FeC6O4Cl2·3H2O (space group #15) by r²SCAN+U+rVV10 -> 2p-projected electron count per O site in the occupied bands 4.8, centre of gravity of the occupied O 2p states with respect to the top of the valence band -5.35 eV, 3p-projected electron count per Cl site in the occupied bands 5.0, centre of gravity of the occupied Cl 3p states with respect to the top of the valence band -4.18 eV
monoclinic L-histidine (C6H9N3O2) by r²SCAN+rVV10 -> 2p-projected electron count per N site in the occupied bands 3.8, centre of gravity of the occupied N 2p states with respect to the top of the valence band -5.79 eV